Calculated properties

Compound  Space group  Functional  Result
Rb3VO3Se  P2_1/m, #11  r²SCAN  hole effective mass along the b axis 4.6 mₑ
C5H9N2O8Y  C222_1, #20  r2SCAN+rVV10  hole eff. mass (c direction) 2.9 mₑ; hole effective mass along the b axis 23 mₑ; m*_h,a 24 mₑ
WCr2Si6  C222  r²SCAN  hole eff. mass (c direction) 0.64 mₑ; m*_h,a 0.91 mₑ; hole effective mass along the b axis 1.0 mₑ
C5H8S2  P21/c  r2SCAN+rVV10  effective mass of holes at an angle of 13° to [10−1] 4.6 mₑ; effective mass of holes at an angle of 13° to [101] 8.8 mₑ; hole effective mass along the b axis 11 mₑ